Calculated properties

* F-43m GaP(110) on P-1 HfZrO4(001) [baddeleyite (001)]: r2SCAN+rVV10 work of separation 0.888 J/m², shortest distance across 1.89 Å, interface dipole -0.209 eV
* P63/mmc Ti(0001) on Fm-3m LiBr(100), fit 2: r2SCAN+rVV10 shortest distance across 2.72 Å, interface dipole 2.14 eV
* BeSe(110) covered by HfS2(0001), coincidence cell 2: r2SCAN+rVV10 with HSE06 band edges valence offset (film less substrate) -0.331 eV, conduction offset (film less substrate) -1.82 eV
* Fm-3m RbF(100) on Pm-3m PbTiO3(100), fit 2: r2SCAN+rVV10 with HSE06 band edges valence offset (film less substrate) -3.09 eV, conduction offset (film less substrate) 1.95 eV